CaMnBiBr (calcium manganese bismuth bromide) (space group Pmm2) by PBE (remark: not the ground state; doubtful: it includes the strain energy of another functional's geometry) -> energy of formation -0.51 eV per atom
Cd3Cu5O8 (space group Imm2) by PBE+D3(BJ) -> energy of formation -0.55 eV per atom
MoWS₂Se₂ (space group P-6m2) by PBE (remark: doubtful: it includes the strain energy of another functional's geometry) -> energy of formation -0.73 eV per atom
ordered Hf₀.₅Ti₀.₅Si (space group P2₁/m) by MACE-MPA-0 (machine-learned potential) -> energy of formation -0.77 eV per atom